DFT results

1. WRuCo₄Si₄ (space group Cmmm): DFT (LDA) (remark: doubtful: the cell and its end members may not have kept one structure) mixing energy relative to Co₂WSi₂ and Co₂RuSi₂ in the I4/mmm structure 15.88 meV/atom